{"compound": "SnGe3Se3Te", "space_group": "R3m, No. 160", "system": "Sb substitutional on Sn, 1/4 substitution", "method": "PET-MAD-S 1.6 (machine-learned potential)", "substitution energy E_sub [eV]": 0.92}
{"compound": "HfTi2SiO8", "space_group": "P2/m", "method": "DD-r2SCANH", "computed maximum bandgap in the neighbourhood of the Fermi energy [eV]": 3.787, "computed highest occupied to lowest unoccupied eigenvalue gap [eV]": 3.787}
{"compound": "Au2GaTe3", "space_group": "Cc", "system": "(010) surface, 6.6 Å film", "method": "WC", "N(E) within ~0.2 eV of E_F [states/eV per atom]": 0.539}
{"compound": "AgKF3", "space_group": "Pnma, No. 62", "system": "(100) surface plane, film 9.2 angstroms in thickness", "method": "r2SCAN", "work function [eV]": 6.35}
{"compound": "Pt2Rh5CoV4", "space_group": "C2/m, No. 12", "method": "MACE-MPA-0 (machine-learned potential)", "K_0 [GPa]": 238}
{"compound": "V3GaC", "space_group": "Cmcm", "system": "(110) surface, 5.7 Å film", "method": "r2SCAN+SOC", "N(E) within ~0.2 eV of E_F [states/eV per atom]": 0.844}
{"compound": "AlGa4PSb4", "space_group": "Imm2, No. 44", "system": "neutral Sb vacancy defect (site 2 of 4), 30 atoms/cell", "method": "TASK", "computed maximum bandgap in the neighbourhood of the Fermi energy [eV]": 0.647, "computed highest occupied to lowest unoccupied eigenvalue gap [eV]": 0.000}
{"compound": "ZnAgScY", "space_group": "F-43m, No. 216", "method": "PET-OMAD-S (machine-learned potential)", "K_0 [GPa]": 73}
{"compound": "Cr4ZrHf", "space_group": "F-43m, No. 216", "method": "HSE06", "N(E) within ~0.4 eV of E_F [states/eV per atom]": 0.501}
{"compound": "NiAs-type CoSb", "system": "(11-20) surface plane, film 7.6 angstroms in thickness", "method": "r2SCAN", "⟨d_NN⟩ [Å]": 2.486, "vertical distance between the film's topmost and bottommost nuclei [Å]": 5.963, "minimum nearest-neighbour distance [Å]": 2.440}
{"compound": "Al6As5Sb", "space_group": "P3m1", "method": "r2SCAN", "cell parameter a [Å]": 4.074, "c [Å]": 19.97}
{"compound": "PbY3C", "space_group": "Pm-3m, No. 221", "system": "Bi substitutional on Pb, 1/8 substitution", "method": "PET-MAD-S 1.6 (machine-learned potential)", "substitution energy E_sub [eV]": 0.12}
{"compound": "ScBa3O", "space_group": "Pm-3m, No. 221", "method": "LDA", "N(E) within ~0.4 eV of E_F [states/eV per atom]": 1.494}
{"compound": "Pd4ZrHf3Ge4", "space_group": "Pm, No. 6", "method": "PET-OMat-S+D3(BJ) (machine-learned potential)", "V/N [Å³/atom]": 16.6}
{"compound": "GeBi4Te7", "space_group": "P-3m1, No. 164", "system": "Mg substitutional on Bi (site 1 of 2), 1/12 substitution", "method": "MACE-MPA-0 (machine-learned potential)", "remark": "doubtful: it includes the strain energy of another functional's geometry", "substitution energy E_sub [eV]": -0.77}
{"compound": "SnAt2", "system": "Al substitutional on Sn in a sheet, 1/12 substitution", "method": "r2SCAN+rVV10", "IP [eV]": 4.59}
{"compound": "GaB4P5", "space_group": "Imm2, No. 44", "system": "Si substitutional on B (site 1 of 2), 1/12 substitution", "method": "r2SCAN", "cell parameter a [Å]": 3.357, "lattice constant b [Å]": 17.03, "c [Å]": 4.730, "mean dopant-site bond length (CN = 4) [Å]": 2.218, "relative change in mean atomic volume [%]": 2.830}
{"compound": "NaCN4H3O", "space_group": "Pmma", "system": "sheet, 1 layer", "method": "HSE06+D3", "electron affinity χ [eV]": 1.31}
{"compound": "NiMn3", "space_group": "I4/mmm, No. 139", "method": "PBEsol", "remark": "doubtful", "V/N [Å³/atom]": 10.5}
{"compound": "SnHf2Se6", "system": "neutral Se-on-Sn antisite in a sheet, 36 atoms/cell", "method": "HSEsol", "electron affinity χ [eV]": 5.32}
{"compound": "AlPt2ScCa", "space_group": "I-4m2, No. 119", "system": "neutral Al-on-Ca antisite, 25 atoms/cell", "method": "HSE12", "N(E) within ~0.4 eV of E_F [states/eV per atom]": 0.367}
{"compound": "NaLiMnBr4", "space_group": "I-4", "method": "r2SCAN", "Hill shear modulus [GPa]": 2.17, "isotropic Young's modulus in the Voigt–Reuss–Hill (VRH) scheme [GPa]": 5.95, "second-order elastic constant C11 [GPa]": 12.42, "second-order elastic constant C12 [GPa]": 6.32, "second-order elastic constant C13 [GPa]": 7.54, "second-order elastic constant C33 [GPa]": 7.28}
{"compound": "Ca5Y3S8", "space_group": "R-3m", "system": "neutral Y vacancy, 32-atom cell, from the pure elements", "method": "PBEsol", "remark": "doubtful", "defect formation enthalpy ΔH_f [eV]": 2.50}
{"compound": "ZrHf3C4", "space_group": "Pm-3m, No. 221", "system": "neutral C vacancy defect (next to 4 Hf and 2 Zr), 32 atoms per supercell, pure elements as reference", "method": "r2SCAN+SOC", "defect formation enthalpy ΔH_f [eV]": 1.59}